With r2SCAN+rVV10, we obtain for BeAuF7 [P3] a bulk modulus of 18 GPa.

Calculations on AgW₄N₆ [Pmm2] with r²SCAN yield a bulk modulus of 197 GPa.